near-interface C_O with added F in a-SiO$_{2}$/a-InGaZnO$_{4}$ (model 2), 1.9 Å into the amorphous InGaZnO4 from interface 1
functional: HSE06
remark: one site in one model; includes a wider rearrangement of the stack; an unsure charge correction; its depth differs with its charge; not checked against measurements
E$_{b}$(F) at E$_{F}$ = E$_{V}$ of a-InGaZnO$_{4}$ (vs. free F atom, E$_{b}$ > 0 means bound): 1.86 eV
binding energy with respect to atomic F (positive = exothermic binding) at E$_{F}$ = E$_{V}$ + E$_{g}$/2 of amorphous InGaZnO$_{4}$: 3.17 eV
energy required to remove the F atom to a free atom, with the Fermi level at the CBM of amorphous InGaZnO$_{4}$: 4.48 eV

Ga dangling bond with N_3 back-bonding and an added F, near the SiO$_{2}$-on-GaN(1-100) interface, 0.6 Å into the GaN from interface 1
functional: HSE06
remark: one site in one model; the site was built around H, so may be tight; a lower structure may be missing; not checked against measurements
energy required to remove the F atom to a free neutral atom at fixed defect charge 0: 5.04 eV
binding energy with respect to free atomic fluorine (positive if favorable) for a Fermi level at the GaN valence band edge: 2.19 eV
BE w.r.t. free F atom (positive = bound, midgap E$_{F}$ in GaN): 3.80 eV
energy cost of removing the bound F as a free atom with E$_{F}$ at the conduction band edge of GaN: 5.04 eV

P vacancy with added F near the interface of pseudomorphic In$_{0.5}$Ga$_{0.5}$As on InP(001), 2.3 Å into the InP from interface 1
functional: r2SCAN
remark: one site in one model; not checked against measurements
energy required to remove the F atom to a free neutral atom at fixed defect charge +2: 5.61 eV
energy required to remove the F atom to a free neutral atom at fixed defect charge +1: 4.63 eV
binding energy with respect to free atomic fluorine (positive if favorable) for a Fermi level at the In$_{0.5}$Ga$_{0.5}$As valence band edge: 4.91 eV

N vacancy with added F near the Si$_{3}$N$_{4}$/Si(001) interface, 2.1 Å into the amorphous Si3N4 from interface 1
functional: r2SCAN
remark: one site in one model; includes a wider rearrangement of the stack; not checked against measurements
energy required to remove the F atom to a free neutral atom at fixed defect charge -1: 6.73 eV

an O vacancy with added F near the interface of amorphous HfO2 on amorphous Al2O3, 1.9 Å into the amorphous Al2O3 from interface 1
functional: HSE06
remark: one site in one model; not checked against measurements
energy required to remove the F atom to a free neutral atom at fixed defect charge +1: 7.14 eV
energy required to remove the F atom to a free atom, with the Fermi level at the CBM of amorphous HfO$_{2}$: 5.04 eV

F-containing As vacancy near the interface of Al$_{2}$O$_{3}$ on an Ga-terminated GaAs(001) surface, 1.7 Å into the GaAs from interface 1, the upper cation-terminated (001) face of GaAs against Al2O3
functional: HISS
remark: one site in one model; the defect moves or rebonds away from this site; includes a wider rearrangement of the stack; a lower state of another sort isn't counted; its depth differs with its charge; not checked against measurements
BE w.r.t. free F atom (positive = bound, midgap E$_{F}$ in GaAs): 5.19 eV

near-interface V_O–F complex for SiO$_{2}$ on polar-face 4H-SiC, 0.7 Å into the amorphous SiO2 from interface 2, the C face, (000-1), of 4H-SiC against SiO2
functional: HISS
remark: one site in one model; its depth differs with its charge; not checked against measurements
energy required to remove the F atom to a free neutral atom at fixed defect charge 0: 4.87 eV
energy required to remove the F atom to a free neutral atom at fixed defect charge -1: 7.08 eV
fluorine binding energy referenced to the isolated atom (ε$_{F}$ = E$_{VBM}$ of 4H-SiC, positive if favorable): 4.87 eV
E$_{b}$ vs. free F atom (E$_{F}$ = E$_{v}$ + E$_{g}$/2 in 4H-SiC, > 0 if bound): 4.87 eV
E$_{bind}$(F) (isolated-atom reference, exothermic positive, E$_{F}$ = E$_{CBM}$ of 4H-SiC): 6.33 eV

nitrogen dangling bond with three Ga neighbours plus an added F atom, near the interface of an Al$_{2}$SiO$_{5}$ on GaN(0001) stack, 1.2 Å into the GaN from interface 2, the N face, (000-1), of GaN against Al2SiO5
functional: HSE06
remark: one site in one model; the site was built around H, so may be tight; a lower structure may be missing; not checked against measurements
energy required to remove the F atom to a free neutral atom at fixed defect charge 0: 2.62 eV
binding energy with respect to free atomic fluorine (positive if favorable) for a Fermi level at the GaN valence band edge: 2.62 eV

•Al≡N3 dangling bond with an added F, near the interface of Si$_{3}$N$_{4}$ on polar-face Al$_{0.25}$Ga$_{0.75}$N, 0.7 Å into the Al0.25Ga0.75N from interface 1, the metal face, (0001), of Al0.25Ga0.75N against Si3N4
functional: r2SCAN
remark: one site in one model; the site was built around H, so may be tight; a lower structure may be missing; not checked against measurements
energy required to remove the F atom to a free neutral atom at fixed defect charge 0: 6.95 eV
binding energy with respect to free atomic fluorine (positive if favorable) for a Fermi level at the Al$_{0.25}$Ga$_{0.75}$N valence band edge: 4.43 eV
BE w.r.t. free F atom (positive = bound, midgap E$_{F}$ in Al$_{0.25}$Ga$_{0.75}$N): 5.88 eV
energy cost of removing the bound F as a free atom with E$_{F}$ at the conduction band edge of Al$_{0.25}$Ga$_{0.75}$N: 6.95 eV

near-interface Sn_In plus F in an a-HfO$_{2}$/a-In$_{2}$O$_{3}$ stack, 6.6 Å into the amorphous In2O3 from interface 1
functional: r2SCAN
remark: one site in one model; includes a wider rearrangement of the stack; not checked against measurements
energy required to remove the F atom to a free atom, with the Fermi level at the CBM of amorphous In$_{2}$O$_{3}$: 2.81 eV

O vacancy plus F close to the interface between monoclinic-phase HfO$_{2}$(001) and amorphous SiO$_{2}$, 0.7 Å into the monoclinic HfO2 from interface 1
functional: r2SCAN
remark: one site in one model; not checked against measurements
energy required to remove the F atom to a free neutral atom at fixed defect charge +1: 7.06 eV
binding energy (positive if bound) relative to a free F atom (Fermi level at the VBM of monoclinic HfO2): 3.92 eV
binding energy (positive if bound) relative to a free F atom (Fermi level at mid-gap of monoclinic HfO2): 6.22 eV

a Si dangling bond (backed by three O) with added F near the interface of SiO2 on Si(001) (model 2), 2.6 Å into the amorphous SiO2 from interface 1
functional: HISS
remark: one site in one model; the site was built around H, so may be tight; a lower structure may be missing; not checked against measurements
energy required to remove the F atom to a free neutral atom at fixed defect charge 0: 7.13 eV
E$_{bind}$ (isolated F atom reference, E$_{F}$ = E$_{V}$ + E$_{g}$/2 of Si, > 0 if bound): 7.13 eV
binding energy E$_{b}$ with respect to a free F atom (E$_{F}$ at the Si CBM, E$_{b}$ > 0 if bound): 7.13 eV